Computed values

Task: estimate the r²SCAN result for Ga substituting for Si (site 2 of 2) in ScSi2NbO8 in I-4 (1 in 4).
Answer: computed largest energy gap near the Fermi level 3.357 eV and computed electronic gap between occupied and empty levels 0.000 eV

Q: What does SevenNet-0 (machine-learned potential) give for Al<sub>3</sub>Sc<sub>2</sub>SiGe in Cm?
A: The heat of formation is -0.5 eV per atom.

Task: estimate the GGA-PBEsol result for Ga<sub>2</sub>AuRh<sub>4</sub>Mn in P4/mmm.
Answer: a-axis length 4.002 Å and unit-cell parameter c 6.907 Å

Task: estimate the WC result for the (11-20) surface of Ba2TlPCl2 in P-6m2 (6.7 Å film).
Answer: ionization energy 2.7 eV

Q: What does GGA-PBEsol give for a (0001) slab of PdRh<sub>2</sub> in P-3m1 (13.2 Å thick film)?
A: The average DOS within approximately ±0.2 eV of the Fermi level is 1.864 states/eV per atom.

Task: estimate the MS0 result for Fe replacing Co (site 1 of 2) in Co<sub>3</sub>Mo in I4/mmm (dopant: Fe, 16.7%).
Answer: average DOS within approximately ±0.4 eV of the Fermi level 0.722 states/eV per atom, spin polarization near E<sub>F</sub> -17.58 %, cell spin magnetic moment 6.215 μ_B and highest spin magnetic moment among all atomic sites 2.444 μ_B

Task: estimate the GGA-PBEsol result for a neutral Te vacancy (next to 4 Ni) in AuNi5Te8 in I-4m2 (28-atom cell).
Answer: average DOS within approximately ±0.4 eV of the Fermi level 0.577 states/eV per atom

Q: What does HSE give for Cd replacing Sc in a sheet of scandium(III) selenide (substitution level 1/14)?
A: The computed largest energy gap near the Fermi level is 2.207 eV and the computed electronic gap between occupied and empty levels is 0.000 eV.

Q: What does vdW-DF2 give for Br substituting for S (site 3 of 3) in InGa7Se5S3 in P1 (1 in 6) (remark: doubtful: the moment doesn't fit the electron count, so bands are partly filled on this k-mesh)?
A: The cell spin magnetic moment is 0.767 μ_B and the highest spin magnetic moment among all atomic sites is 0.092 μ_B.

Task: estimate the HSE result for a neutral As vacancy (4-fold site) in Sr2Pd4As3 in C2 (36-atom cell).
Answer: average DOS within approximately ±0.4 eV of the Fermi level 0.297 states/eV per atom

Q: What does MS-B86bl give for the (001) surface of VGa2Al8 in P-1 (20.8 Å film)?
A: The average DOS within approximately ±0.2 eV of the Fermi level is 0.521 states/eV per atom.

Task: estimate the mBEEF result for a neutral Li vacancy (site 1 of 2) in Cs2Li3GaO4 in Ibam (40-atom cell, from the pure elements) (remark: doubtful: it includes the strain energy of another functional's geometry).
Answer: E<sub>form</sub> 4.3 eV